Computed values

compound	space group	method	remark	formation energy [eV per atom]
Ag2BiIn4SbTe4	C222	BEEF-vdW	-	-0.19
ordered CaNbSn0.5Ge0.5	Cmcm	r²SCAN	-	-0.42
Al2CuLaNi	P4/nmm	r²SCAN	-	-0.46
BiCoCuIn	Pmn2_1	HSE06	-	0.30
MnP-type GePd	-	PBEsol	-	-0.51
ordered Na0.25Li0.75BC	P-6m2	LAK	-	-0.35
ordered Mo0.375W0.625N	C2/m	r²SCAN	-	-0.36
CdCl2SSn	Cmcm	LDA	doubtful: it includes the strain energy of another functional's geometry	-0.98